Relaxed structures from a DFT study of the reaction Si-O + H2S → Si-SH + H-O of one molecule with one Si-O bond in organosilicate glass (SiCOH) with CH2 as a quarter of its bridges (modelled as Si32C16O48H32)

They can include metastable forms, forms that only their symmetry keeps from distorting, and reference structures, such as a clean host or a free molecule. Many lattices were held, and may come from another functional. Learned potentials proposed many of the starting structures, and made any amorphous part.

A cell of the film after the reaction (16 C, 34 H, 48 O, 1 S and 32 Si atoms), relaxed in r2SCAN+rVV10:
131
Lattice="11.7516 0.0653 0.281 0.067 12.158 -0.0849 0.2799 -0.0834 11.991" pbc="T T T"
O 7.296 6.021 0.136
H 4.827 7.965 0.075
O 9.678 11.014 0.188
C 4.535 11.505 0.201
H 5.173 0.188 0.31
Si 2.848 6.521 0.47
C 4.607 7.054 0.649
O 2.017 0.569 0.723
Si 8.178 7.222 0.782
C 5.34 4.047 0.874
O 7.274 10.411 1.001
Si 1.762 2.118 1.111
O 1.737 7.591 1.065
O 0.17 10.794 1.233
O 2.752 5.174 1.407
H 6.191 3.758 1.504
O 9.45 6.627 1.592
H 4.779 7.279 1.706
Si 10.324 11.137 1.676
H 9.457 1.307 1.907
O 0.382 2.187 1.915
Si 3.82 4.064 1.929
O 7.2 7.944 1.883
Si 4.239 10.916 1.929
O 3.019 2.648 1.985
O 2.708 10.423 2.065
Si 6.768 9.464 2.222
O 5.172 9.63 2.33
Si 1.174 10.649 2.514
C 9.89 0.589 2.616
Si 1.2 7.66 2.59
O 9.799 9.872 2.58
O 4.557 12.046 3.048
Si 10.057 6.486 3.1
O 11.652 6.8 3.061
O 0.813 9.157 3.157
H 9.127 0.397 3.383
Si 11.406 1.373 3.388
O 4.287 4.388 3.456
O 2.444 7.181 3.52
O 9.865 4.936 3.58
O 7.456 9.828 3.648
C 0.848 12.075 3.645
Si 9.031 9.443 3.948
H 1.731 0.363 4.05
C 9.212 7.633 4.295
H 8.196 7.238 4.441
O 4.235 2 4.595
H 0.52 2.827 4.642
H 4.976 6.665 4.626
H 0.391 11.715 4.58
Si 4.598 0.42 4.652
Si 4.796 3.495 4.705
C 11.219 2.586 4.789
O 6.423 3.468 4.781
H 1.25 8.844 4.904
H 7.041 0.585 4.98
Si 10.2 4.12 4.957
Si 2.671 7.05 5.118
H 9.742 7.501 5.249
O 9.515 10.37 5.192
C 6.2 0.138 5.525
H 6.455 11.214 5.466
O 3.49 11.904 5.509
O 1.806 5.801 5.641
C 4.445 6.93 5.557
O 1.779 8.44 5.64
H 10.974 2.009 5.691
O 8.832 3.694 5.717
O 10.967 5.226 5.9
H 4.84 7.895 5.888
O 4.289 4.178 6.075
Si 7.277 3.739 6.175
H 7.216 6.205 6.248
Si 0.516 5.416 6.552
O 11.326 9.075 6.564
Si 10.201 10.233 6.67
C 6.753 5.403 6.838
Si 4.891 5.553 6.752
O 2.023 1.621 6.862
O 10.905 11.676 7.011
Si 3.08 0.399 7.054
O 0.914 4.016 7.242
Si 6.11 0.815 7.271
Si 0.854 8.483 7.289
H 3.42 9.376 7.447
C 6.935 2.467 7.501
H 8.091 9.298 7.548
O 4.505 0.913 7.654
Si 0.996 2.513 7.75
C 0.233 6.781 7.763
H 7.102 5.514 7.873
O 2.457 11.444 7.906
O 11.243 1.946 8.009
H 7.907 2.259 7.974
S 3.017 8.246 8.047
C 8.915 9.891 7.966
O 4.216 5.57 8.222
H 10.909 6.931 8.248
O 6.873 11.918 8.246
H 6.343 2.974 8.28
Si 10.806 0.446 8.439
O 0.566 9.643 8.445
H 0.721 6.494 8.704
H 9.413 9.249 8.707
Si 8.236 11.345 8.908
O 9.296 0.385 9.026
Si 1.384 10.924 9.034
O 1.517 2.53 9.263
O 11.953 12.112 9.461
Si 4.12 5.172 9.779
O 3.861 3.568 9.913
H 2.612 7.046 10.201
Si 2.716 2.513 10.32
O 3.404 1.051 10.436
O 5.59 5.454 10.433
H 2.953 9.778 10.369
O 7.941 10.888 10.447
H 8.388 8.031 10.542
H 1.826 5.51 10.606
C 2.267 10.603 10.609
C 2.767 6.071 10.684
H 10.004 8.235 11.205
H 1.556 10.218 11.35
C 8.937 8.347 11.44
Si 3.229 11.966 11.405
H 5.306 10.639 11.602
O 2.013 2.902 11.731
Si 8.595 10.155 11.741
Si 5.981 5.592 12.025
H 5.535 3.208 12.073

A cell of the film with the gas or its products, at a minimum along the reaction's path (16 C, 34 H, 48 O, 1 S and 32 Si atoms), relaxed in r2SCAN+rVV10:
131
Lattice="11.8382 0.1619 0.2626 0.1612 11.999 0.07 0.2624 0.0721 12.0268" pbc="T T T"
O 8.066 4.095 0.446
H 9.798 10.069 0.737
H 1.363 0.98 0.827
O 4.755 1.462 0.783
O 8.316 6.644 0.913
O 2.352 9.857 0.944
H 7.394 11.556 1.005
H 4.074 3.886 1.348
Si 8.495 8.145 1.544
Si 5.861 9.723 1.518
Si 8.026 5.211 1.631
H 9.918 1.425 1.722
H 7.247 2.512 1.7
C 6.657 11.369 1.796
O 6.998 8.647 1.939
Si 5.568 0.918 2.103
H 1.047 4.874 2.099
O 6.571 5.145 2.336
C 4.038 4.086 2.426
H 10.274 4.867 2.428
H 2.441 7.398 2.441
Si 2.931 9.703 2.445
H 3.868 5.173 2.527
O 4.549 9.548 2.455
C 6.65 2.311 2.596
H 11.441 0.739 2.723
H 7.258 11.189 2.706
H 0.198 3.481 2.795
S 10.105 0.763 2.877
O 2.276 1.727 2.861
C 9.312 4.998 2.944
H 10.508 8.363 2.917
C 0.985 4.223 2.98
H 1.059 8.32 3.018
Si 5.78 3.893 3.094
C 9.469 8.077 3.137
C 2.148 8.207 3.127
Si 2.581 3.308 3.244
O 2.508 11.069 3.215
O 4.554 0.571 3.35
H 7.348 2.016 3.386
H 9.155 4.08 3.528
Si 2.96 0.471 3.67
H 9.08 8.864 3.798
Si 9.601 6.465 4.074
Si 0.581 5.202 4.486
O 11.156 6.365 4.579
O 2.962 3.321 4.839
Si 2.427 7.613 4.832
C 5.986 4.135 4.944
O 1.871 6.097 4.889
H 6.959 4.652 5.012
H 6.852 0.79 5.077
O 4.002 7.573 5.239
H 5.239 4.87 5.287
O 8.65 6.428 5.413
C 2.586 0.62 5.454
H 1.503 0.468 5.564
H 8.202 1.817 5.572
O 0.276 4.175 5.713
H 8.918 10.707 5.819
C 7.242 1.396 5.908
O 1.649 8.569 5.879
Si 3.064 2.273 6.083
O 6.465 7.667 6.108
H 3.232 11.807 6.068
Si 6.082 2.807 6.254
Si 4.932 7.996 6.482
O 4.588 2.255 6.628
Si 7.853 7.054 6.676
O 4.728 9.567 6.803
H 9.978 11.667 6.825
C 9.09 11.013 6.864
O 2.056 2.858 7.221
Si 0.928 4.017 7.18
Si 0.876 8.949 7.235
O 11.13 9.067 7.216
Si 7.554 0.185 7.276
O 8.678 8.239 7.388
O 6.688 3.464 7.62
O 1.285 10.473 7.632
O 6.29 11.453 7.626
O 1.614 5.412 7.651
Si 9.651 9.482 7.746
O 7.532 5.941 7.808
O 4.506 7.191 7.812
Si 5.025 10.576 8.041
O 3.69 11.45 8.298
O 1.271 7.896 8.412
O 11.569 3.839 8.48
Si 6.836 4.712 8.607
O 8.005 0.902 8.678
Si 2.153 11.194 8.809
Si 1.546 6.382 8.953
O 1.417 0.67 9.134
O 5.356 5.121 9.151
Si 4.536 6.506 9.272
H 3.86 2.281 9.378
O 9.781 9.666 9.367
O 5.333 9.779 9.401
O 2.992 6.303 9.718
O 7.729 4.298 9.882
Si 11.61 4.132 10.085
Si 7.641 0.747 10.241
H 11.14 6.498 10.168
H 2.713 9.215 10.151
C 2.082 10.102 10.275
Si 1.762 1.62 10.449
C 3.542 2.181 10.425
C 12.058 5.921 10.355
O 5.293 7.406 10.386
O 7.566 8.804 10.37
H 1.049 9.749 10.391
O 6.046 0.776 10.467
O 0.85 2.967 10.484
Si 5.962 8.865 10.563
O 10.172 3.791 10.704
Si 8.837 9.771 10.693
H 3.598 3.186 10.863
O 8.371 11.329 10.867
Si 8.616 3.569 11.009
O 8.311 1.972 11.067
H 0.497 5.935 11.139
Si 4.673 1.026 11.299
O 4.106 11.585 11.542
Si 2.59 11.016 11.769
H 0.31 0.293 11.918
C 1.382 0.534 11.917
H 10.528 8.624 12.015
O 5.663 9.445 12.026
C 9.654 9.244 12.272

A cell of the film after the reaction (16 C, 34 H, 48 O, 1 S and 32 Si atoms), relaxed in r2SCAN+rVV10:
131
Lattice="11.8382 0.1619 0.2626 0.1612 11.999 0.07 0.2624 0.0721 12.0268" pbc="T T T"
C 9.454 9.233 0.371
O 7.89 4.367 0.494
H 1.576 1.08 0.821
H 9.789 10.202 0.767
O 4.579 1.585 0.925
H 7.25 11.764 0.908
O 2.479 9.998 0.989
O 8.296 6.781 1.105
H 9.419 2.334 1.338
H 4.042 4.046 1.51
Si 5.859 9.805 1.478
H 7.061 2.656 1.683
Si 8.527 8.275 1.703
C 6.574 11.497 1.725
Si 7.951 5.352 1.784
O 7.043 8.839 2.006
Si 5.488 1.011 2.171
H 1.004 4.854 2.181
H 10.233 4.934 2.484
H 2.56 7.432 2.451
O 4.601 9.601 2.478
Si 2.99 9.76 2.502
C 6.578 2.413 2.635
C 3.997 4.179 2.598
O 6.532 5.259 2.558
H 7.235 11.302 2.588
H 3.803 5.252 2.771
H 0.163 3.463 2.891
O 2.273 1.754 2.985
C 9.284 5.052 3.025
H 1.141 8.302 3.019
C 0.937 4.218 3.073
C 2.232 8.225 3.14
H 7.371 2.109 3.326
Si 5.74 3.962 3.252
H 10.386 8.589 3.329
O 2.549 11.075 3.344
Si 2.55 3.336 3.368
C 9.371 8.17 3.372
O 4.554 0.617 3.466
H 9.128 4.138 3.613
Si 2.959 0.498 3.79
H 8.796 8.825 4.041
Si 9.571 6.493 4.192
Si 0.542 5.235 4.553
O 11.144 6.428 4.631
H 6.615 0.823 4.94
O 1.85 6.117 4.904
Si 2.476 7.606 4.851
O 2.91 3.359 4.97
C 5.986 4.084 5.11
H 6.975 4.568 5.186
O 4.052 7.44 5.262
H 5.268 4.819 5.507
O 8.653 6.319 5.544
C 2.574 0.645 5.573
H 8.049 1.591 5.625
H 1.5 0.441 5.681
O 0.204 4.244 5.804
C 7.045 1.213 5.872
O 1.703 8.587 5.886
H 9.171 10.674 5.9
Si 2.996 2.308 6.212
H 3.263 11.862 6.191
O 6.51 7.571 6.343
Si 6.036 2.711 6.383
Si 4.915 7.591 6.615
O 4.506 2.301 6.803
O 6.088 10.748 6.844
Si 7.907 6.906 6.86
C 9.033 10.897 6.973
Si 7.356 11.76 7.093
H 9.765 11.699 7.175
O 1.942 2.882 7.318
Si 0.869 4.094 7.266
Si 0.987 8.96 7.282
O 11.218 9.058 7.338
O 4.386 8.923 7.363
O 8.794 8.077 7.524
O 6.74 3.295 7.744
O 1.634 5.465 7.67
O 4.639 6.39 7.66
O 1.367 10.489 7.686
Si 9.703 9.379 7.846
O 7.651 5.752 7.982
Si 5.041 10.262 7.987
O 3.843 11.314 8.265
O 1.495 7.934 8.444
O 6.844 0.235 8.537
O 11.527 4.023 8.621
Si 7.012 4.478 8.796
Si 2.306 11.183 8.828
Si 1.713 6.412 8.987
O 1.625 0.687 9.135
Si 4.69 6.239 9.277
H 4.033 2.282 9.35
O 5.75 9.907 9.398
O 5.624 4.941 9.533
O 9.828 9.576 9.47
O 8.856 1.275 9.617
O 3.143 6.144 9.735
Si 7.498 0.428 9.98
H 9.691 0.97 9.992
O 7.966 3.901 9.97
O 5.31 7.464 10.122
Si 11.739 4.309 10.22
C 0.462 5.892 10.215
H 2.91 9.253 10.213
C 2.272 10.137 10.325
Si 1.908 1.691 10.433
C 3.688 2.268 10.394
H 11.38 6.644 10.373
O 0.911 2.989 10.471
O 7.679 8.512 10.531
Si 6.083 8.811 10.541
H 1.25 9.772 10.495
H 3.759 3.301 10.757
Si 8.855 9.611 10.778
O 8.131 11.075 10.817
O 6.358 1.148 10.871
O 10.323 4.287 10.983
H 0.838 6.044 11.233
Si 8.866 3.691 11.293
Si 4.8 1.183 11.39
O 4.329 11.671 11.496
Si 2.8 11.113 11.777
C 1.586 0.623 11.918
H 0.519 0.364 11.96
O 5.685 9.346 12.012
S 9.345 1.787 12.216
H 10.632 8.725 12.202
